Computed values

r²SCAN run on InGaZnO4 in a low-density amorphous state at 4.75 g/cm³, Zn atom (bonded to 4 O; 3.70 Å from the defect) at an O vacancy holding two H (charge +2; as one H on metal and a hydroxyl; the missing O was bonded to 2 In and 1 Zn; nearest metals In at 2.0 Å, Zn at 2.5 Å, Zn at 2.8 Å, Zn at 3.7 Å and Ga at 4.0 Å) (remark: such values missed their lab check; a learned potential made the glass; includes a lasting rearrangement of the glass) finished: ⁶⁷Zn NQCC (C_Q) = -17.0 MHz, quadrupolar asymmetry = 0.78